Simulation summary

Ba₃Cr₂S₆ in No. 167, La replacing Ba, 1 in 12
functional: MACE-MPA-0 (machine-learned potential)
remark: not the ground state
substitution energy: -0.7 eV

Hf₃N₈Si₃ in No. 5, neutral vacant N site (site 3 of 4), 28-atom cell
functional: HSE06
calculated widest gap near the Fermi level: 1.499 eV
calculated gap between filled and empty levels: 0.830 eV
net spin moment of the cell: 1 μB
largest spin moment on one atom: 0.309 μB

(1 1 0)-oriented RhTi₂ surface in No. 139, 10.7 Å film
functional: OFR2
density of states within about 0.2 eV of the Fermi level: 1.003 states/eV per atom

cristobalite-type germania in No. 92, W replacing Ge, 1 in 8
functional: vdW-DF-C09
net spin moment of the cell: 1.926 μB
largest spin moment on one atom: 1.287 μB

Al₄BaGa₃ in No. 123, neutral vacant Ga site (8-fold site), 32-atom cell
functional: r²SCAN
remark: doubtful
density of states within about 0.4 eV of the Fermi level: 0.233 states/eV per atom

MgSbSe₃ in No. 148
functional: HSE06+D3
calculated band gap: 1.9 eV

(112̄0)-oriented Ag₂Cu₄Ni surface in No. 160, 6.6 Å film
functional: HSEsol
remark: doubtful
work function: 4.2 eV

Hf₅N₆Ti in No. 155, Pb replacing Hf (site 1 of 2), 1 in 20
functional: r²SCAN+rVV10
density of states within about 0.4 eV of the Fermi level: 0.270 states/eV per atom

Ir3Pd5 in Cmmm
functional: r²SCAN
lattice constant a: 7.772 Å
lattice constant b: 7.796 Å
lattice constant c: 3.868 Å
density: 15.71 g/cm³
mean distance to the nearest neighbour: 2.707 Å
mean distance from Ir to its 12 nearest neighbours: 2.743 Å

(112̄0)-oriented CoNiPt₂ surface in No. 166, 8.0 Å film
functional: HISS
work function: 4.6 eV

UCuBi2 in P4/nmm, (100) surface, 6.8 Å film
functional: HSE06
remark: not the ground state
net magnetic moment: 0.7 μB/atom

ScVAu4 in P4/mmm
functional: GGA-PBEsol
density of states within about 0.2 eV of the Fermi level: 0.490 states/eV per atom
spin polarisation near the Fermi level: 36.21 %
shear modulus (Hill average): 52.48 GPa
Young's modulus (Hill average): 141.6 GPa
elastic constant C11: 179.0 GPa
elastic constant C12: 159.4 GPa

Mn₂Ni₅Si in No. 55, Mo replacing Mn, 1 in 8
functional: PET-OMat-S (machine-learned potential)
substitution energy: 0.9 eV

Sr3NbTi2O9 in P-3m1, Cl substituting for O (next to 2 Ti), 1 in 27
functional: OFR2
density of states within about 0.4 eV of the Fermi level: 0.219 states/eV per atom

C₃Cu₂S₃ in No. 2
functional: r²SCAN
density of states within about 0.4 eV of the Fermi level: 0.210 states/eV per atom

(0 0 1)-oriented AuHgS surface in No. 12, 6.5 Å film
functional: r²SCAN
surface energy: 0.7 J/m2

C15 NbCo2 in Fd-3m, Bi substituting for Nb, 1 in 8
functional: r²SCAN
density of states within about 0.4 eV of the Fermi level: 1.361 states/eV per atom

Pd₇Pt₃ in No. 2, Ag replacing Pd (site 1 of 4), 1 in 21
functional: PET-OMat-S (machine-learned potential)
substitution energy: 0.1 eV

STe₃Zn₄ in No. 38, neutral Te-on-Zn antisite (next to 1 S and 3 Te), 32-atom cell, from the pure elements
functional: r²SCAN+D4
remark: doubtful: it includes the strain energy of another functional's geometry
formation energy: 2.8 eV

(1 1 1)-oriented Br₆Fr₂W surface in No. 225, 18.5 Å film
functional: r²SCAN
work function: 4.1 eV

Mg2Sn5 in P4/mbm, (101) surface, 7.7 Å film
functional: EV93
work function: 3.5 eV

CdHgSeTe in R3m, neutral Cd vacancy, 28-atom cell, from the pure elements
functional: r²SCAN+rVV10
remark: doubtful: it includes the strain energy of another functional's geometry
formation energy: 2.8 eV

(1 1 0)-oriented MnNb₄Ta₃ surface in No. 123, 11.3 Å film
functional: HSE06
remark: doubtful: the cells may be in different spin or electronic states, so their differences needn't come from the stated change
work function: 4.7 eV

BaF₆V₂ in No. 162
functional: SevenNet-l3i5 (machine-learned potential)
remark: not the ground state
shear modulus (Hill average): 19.58 GPa
Young's modulus (Hill average): 53.11 GPa
elastic constant C11: 83.41 GPa
elastic constant C12: 49.22 GPa
elastic constant C13: 50.72 GPa
elastic constant C33: 85.65 GPa